Computed values

1. cubic CaTiO3 (space group Pm-3m): r2SCAN meta-GGA effective mass of electrons 0.58 mₑ
2. half-Heusler BiNiMg (space group F-43m): DFT-LDA lowest optical-branch frequency at the BZ center (negative for an imaginary mode) 163.8 cm⁻¹
3. Pb2FeCoO6 (space group Fm-3m), at 8 GPa: DFT-LDA cell volume per atom 10.2 A^3/atom
4. cadmium metasilicate (space group C2/m): DFT (PBE) shortest Cd nearest-neighbour distance 2.201 Å, maximum first-shell bond length around cadmium 2.657 Å